Computed values

GdN, (001) film, about 12 Å thick by LDA => work function φ 3.12 eV
α-CuV2O6 (P-1), (100) surface, 13.3 Å film by vdW-DF-C09 => work function φ 6.20 eV
TiSSe (P3m1), sheet, 2 layers by PBE+D3(BJ) (remark: doubtful) => work function φ 5.39 eV
ScBiSTe<sub>2</sub>, Zn incorporated on the Sc sublattice in a sheet, 25% Zn by PBE (remark: doubtful) => work function φ 5.71 eV
MoGeSi (Fdd2), (010) surface, 6.6 Å film by PBEsol => work function φ 4.35 eV
TiBr3, Ru substituting for Ti in a sheet, 1 in 8 by revPBE => work function φ 4.60 eV
D019 Fe<sub>3</sub>Ge, (0001) slab, 6.2 Å film by LDA => work function φ 5.04 eV
RuIr (P-6m2), (11-20) surface, 6.8 Å film by LDA => work function φ 4.62 eV
rock-salt lutetium bismuthide (Fm-3m), (0 0 1) slab, 12.3 Å film by r2SCAN => work function φ 3.93 eV
Bi<sub>3</sub>Pd<sub>2</sub>Pt (R-3c), (11-20) slab, 11.2 Å film by PBE => work function φ 4.18 eV
L10 PtPd (P4/mmm), (1 0 1) slab, 9.0 Å film by LDA => work function φ 5.80 eV
WTaO<sub>4</sub> (I4<sub>1</sub>md), (1 1 0) slab, 7.4 Å film by r2SCAN => work function φ 4.88 eV